First-principles data

Task: estimate the a mean-field microkinetic model on rev-vdW-DF2 (worse than guessing on published processes) result for thermal ALD of TiSi2 on Si-terminated C54-TiSi2(111) from Ti(N(CH3)2)3Cp, then Si2Cl6, then H2 (doses: 10 Pa for 2 s then 100 Pa for 10 s then 100 Pa for 10 s, with 5 s purges) (remark: this model missed its lab check; the model has no sink for the precursor's carbon, so any that stays limits growth; saturation is unsure, as dense layers rebuild the surface; no growth of TiSi2, with solid TiN favoured; that may be false, as this functional puts deposition too far uphill).
Answer: net per-cycle Si growth at 200 °C 0.00 atoms/nm², net per-cycle Ti growth at 200 °C 0.00 atoms/nm², net per-cycle Si growth at 300 °C 0.00 atoms/nm², net per-cycle Ti growth at 300 °C 0.00 atoms/nm², net per-cycle Si growth at 400 °C 0.00 atoms/nm² and net per-cycle Ti growth at 400 °C 0.00 atoms/nm²